## (001) PdSb2Sm surface (P4/nmm)
r²SCAN results
work function: 4.67 eV

## In2Sn (C2/m), (101) surface
r2SCAN+rVV10 results
work function: 4.02 eV

## (001) BiCaSc surface (P4/nmm)
r²SCAN results
work function: 2.22 eV

## (011) AlU surface (Pmma)
r²SCAN results
work function: 3.79 eV

## (111) CoFe4Ge surface (P4/mmm)
PBEsol results
work function: 4.64 eV

## (001) FeGe3 surface (P-1)
r²SCAN results
work function: 4.54 eV

## (101) GaPtTi2 surface (I4/mmm)
r²SCAN results
work function: 4.10 eV

## ZrNi4As2 (P42/mnm), (201) surface
r²SCAN results
work function: 4.46 eV

## (121) AuOSc3 surface (Imma)
r2SCAN+rVV10 results
work function: 2.76 eV

## Sc11Cu4Al9 (Cmmm), (230) surface
r²SCAN results
work function: 3.98 eV

## (112) BGeTa4 surface (P4/mcc)
r²SCAN results
work function: 3.86 eV

## (112) MoTa3 surface (Immm)
r²SCAN results
work function: 4.77 eV

## (100) EuIrSi3 surface (I4mm)
r²SCAN results
work function: 4.02 eV

## (21-30) AlSc2 surface (P6_3/mmc)
r²SCAN results
work function: 3.67 eV

## (110) Au2Cd3 surface (I4/mmm)
r²SCAN results
work function: 4.43 eV

## (151) Hg2TeY surface (Cmcm)
r2SCAN+rVV10 results
work function: 3.39 eV

## (010) Nd3Pd6Sb5 surface (Pmmn)
r²SCAN results
work function: 4.08 eV

## (11-20) Co6Ga3GeMn6 surface (R3m)
r²SCAN results
work function: 4.65 eV

## (10-13) AgBaZn surface (P6_3/mmc)
r²SCAN results
work function: 2.62 eV

## Hf2Hg (I4/mmm), (103) surface
r²SCAN results
work function: 4.34 eV

## (100) O2Ru surface (P4_2/mnm)
r²SCAN results
work function: 5.93 eV
measured: O2Ru (P42/mnm): work function 5 eV

## (10-10) Bi3Ga3Zr10 surface (P-62m)
r²SCAN results
work function: 4.15 eV

## (102) GaSc4Te surface (Pnma)
r²SCAN results
work function: 3.28 eV

## (111) ordered ScIn0.5Al0.5 surface (Fm-3m)
r²SCAN results
work function: 3.94 eV